- Au$_{2}$Ag$_{3}$In$_{2}$ [C2/m], (001) face, film thickness 13.1 Å: HSE06 computed electronic band gap 0.00 eV
- Pd3AuZn4 [P4/mmm]: BEEF-vdW computed electronic band gap 0.00 eV
- Ta$_{4}$NbC$_{5}$ [I4/m], (001) face, film thickness 6.7 Å: HSE12s computed electronic band gap 0.00 eV
- Hf$_{4}$ZrS$_{8}$Te$_{2}$ [C2/m]: r²SCAN+D3(BJ) (remark: doubtful: the gap is so narrow that the bands may be crossed or inverted) computed electronic band gap 0.13 eV
- Hf$_{2}$ZrNi$_{4}$Si$_{4}$ [Immm]: HSE06 computed electronic band gap 0.00 eV
- TiMnRuSn [F$\bar{4}$3m]: PBEsol+SOC computed electronic band gap 0.00 eV
- CaCoTeO$_{5}$ [C2/c]: PBEsol computed electronic band gap 0.00 eV
- Y$_{2}$ZrAs$_{3}$ [I4/mmm], (110) face, film thickness 11.2 Å: HISS computed electronic band gap 0.00 eV